Calculated properties

Hf6GeAs2 in P-62m was studied in DFT-PBEsol (remark: without LO-TO splitting), where its highest-frequency Γ mode without LO–TO splitting equals 290 cm-1.
Within DFT-PBEsol, SrCuTaS$_4$ in P2$_1$/m (remark: without LO-TO splitting) is found to have a highest-frequency Γ mode without LO–TO splitting of 447 cm-1.